Simulation summary

ordered ZnHf0.5Ti0.5N2 (space group Pc, #7) was studied in r2SCAN, where its shear elastic modulus equals 80 GPa and its Young's modulus E equals 209 GPa. Within r2SCAN, RuBa2O5 (space group I4mm, #107) is found to have a shear elastic modulus of 22 GPa and a Young's modulus E of 59 GPa. Within r2SCAN, MgYSi (space group P6_3/mmc, #194) is found to have a shear elastic modulus of 46 GPa and a Young's modulus E of 112 GPa. Ni3CoH8 (space group Pm-3m, #221) was studied in PBEsol, where its shear elastic modulus equals 40 GPa and its Young's modulus E equals 113 GPa. Within r2SCAN, Ge4O3Se5 (space group P2, #3) is found to have a shear elastic modulus of 14 GPa and a Young's modulus E of 36 GPa. Within r2SCAN, CoRe3W (space group Amm2, #38) is found to have a shear elastic modulus of 108 GPa and a Young's modulus E of 293 GPa. Ni8Ge3O16As (space group Pm, #6) was studied in r2SCAN, where its shear elastic modulus equals 69 GPa and its Young's modulus E equals 186 GPa. Within r2SCAN+rVV10, NaLiV2Mo2O12 (space group R3) is found to have a shear elastic modulus of 23 GPa and a Young's modulus E of 63 GPa. Within r2SCAN+U, NbCo2Ac3O9 (space group P2_1/c, #14) is found to have a shear elastic modulus of 63 GPa and a Young's modulus E of 165 GPa. Zr2Ru4SnGe (space group P4/mmm) was studied in r2SCAN+rVV10, where its shear elastic modulus equals 115 GPa and its Young's modulus E equals 293 GPa. Within r2SCAN+rVV10, SnIn2ZnAs4 (space group I-4, #82) is found to have a shear elastic modulus of 32 GPa and a Young's modulus E of 82 GPa. Experiment gives GeO2 (amorphous) a shear modulus of 18 GPa and a Young's modulus of 43 GPa. Within r2SCAN, germanium oxide (space group P-31m, #162) is found to have a shear elastic modulus of 152 GPa and a Young's modulus E of 381 GPa. Within r2SCAN, V2CrLiS4 (space group P3m1, #156) is found to have a shear elastic modulus of 41 GPa and a Young's modulus E of 104 GPa. Pt2LaO4 (space group I4_1/a, #88) was studied in r2SCAN, where its shear elastic modulus equals 40 GPa and its Young's modulus E equals 110 GPa. Within r2SCAN, TiNi4H (space group P4/m) is found to have a shear elastic modulus of 91 GPa and a Young's modulus E of 240 GPa. Within r2SCAN, Al12CuTb4 (space group Im-3m, #229) is found to have a shear elastic modulus of 64 GPa and a Young's modulus E of 152 GPa. Within r2SCAN+rVV10, ordered ZnIn3.75Ga0.25ON4 (space group P1, #1) is found to have a shear elastic modulus of 53 GPa and a Young's modulus E of 141 GPa. Sn3RhTc2Pa3 (space group C2/m, #12) was studied in r2SCAN, where its shear elastic modulus equals 37 GPa and its Young's modulus E equals 98 GPa. Ga2In2GeO5N2 (space group P6_3mc, #186) was studied in r2SCAN, where its shear elastic modulus equals 92 GPa and its Young's modulus E equals 239 GPa. 2H-copper(I) ferrite was studied in r2SCAN+U, where its shear elastic modulus equals 50 GPa and its Young's modulus E equals 136 GPa. Within r2SCAN, AgLiK2TeSe (space group P4/nmm, #129) is found to have a shear elastic modulus of 14 GPa and a Young's modulus E of 35 GPa. Os2SrO6 (space group P-31m, #162) was studied in r2SCAN, where its shear elastic modulus equals 41 GPa and its Young's modulus E equals 110 GPa. Within r2SCAN, PdKCsC2 (space group C2/m, #12) is found to have a shear elastic modulus of 13 GPa and a Young's modulus E of 35 GPa. Within r2SCAN+rVV10, Bi4Cu3ThLaBa (space group Cc, #9) is found to have a shear elastic modulus of 43 GPa and a Young's modulus E of 107 GPa. Within r2SCAN, Co7As (space group P-6m2, #187) is found to have a shear elastic modulus of 69 GPa and a Young's modulus E of 185 GPa. Within r2SCAN+rVV10, Pd7Mg5Li17Ge7Te4 (space group R3m, #160) is found to have a shear elastic modulus of 30 GPa and a Young's modulus E of 76 GPa. AlSiCN (space group Pmc2_1, #26) was studied in r2SCAN, where its shear elastic modulus equals 163 GPa and its Young's modulus E equals 391 GPa. MgCd2Sb2 (space group P-3m1) was studied in r2SCAN, where its shear elastic modulus equals 16 GPa and its Young's modulus E equals 42 GPa. NiHf3Ge3 (space group C2/m, #12) was studied in r2SCAN, where its shear elastic modulus equals 80 GPa and its Young's modulus E equals 205 GPa. Within r2SCAN+rVV10, SnPbGe2Te4 (space group R3m, #160) is found to have a shear elastic modulus of 22 GPa and a Young's modulus E of 55 GPa. Within r2SCAN+rVV10, ScAgS2 (space group P3m1, #156) is found to have a shear elastic modulus of 17 GPa and a Young's modulus E of 49 GPa. Within r2SCAN, LiVO3 (space group C2/c) is found to have a shear elastic modulus of 15 GPa and a Young's modulus E of 37 GPa.